DFT results

Compound & Symmetry & System & Method & λe-ph \\
\hline
SrCu4P3 & No. 123 & - & linear response in r2SCAN & 0.32 \\
KBa2Nb3O9 & P-3m1 & - & linear response in r2SCAN & 0.20 \\
LaNi2Si2 & No. 129 & spin-orbit: if heavy & linear response in r2SCAN & 0.51 \\
ThCu4Au & F-43m & - & linear response in r2SCAN & 0.34 \\
MgZr3N & No. 221 & - & linear response in r2SCAN & 0.38 \\
YMg2In3 & No. 123 & spin-orbit: if heavy & linear response in r2SCAN & 0.39 \\
NdZnGa3 & No. 107 & - & linear response in PBEsol & 0.32 \\
SrNdSi4 & I-4m2 & - & linear response in r2SCAN & 0.54 \\
Ag5Al6 & No. 12 & spin-orbit: if heavy & linear response in r2SCAN & 0.42 \\
Ti3GeN2 & No. 194 & - & linear response in r2SCAN & 0.53 \\
YNiIn2 & No. 63 & - & linear response in r2SCAN & 0.25 \\
Cu2Te2Se & No. 2 & - & linear response in r2SCAN & 0.40 \\
TbCoSi2 & No. 63 & - & linear response in r2SCAN & 0.48 \\
Sc3CuGa2 & No. 164 & - & linear response in r2SCAN & 0.38 \\
Zr2Zn2In & No. 65 & - & linear response in r2SCAN & 0.35 \\
Ti2V2C3 & No. 12 & - & linear response in r2SCAN & 0.26 \\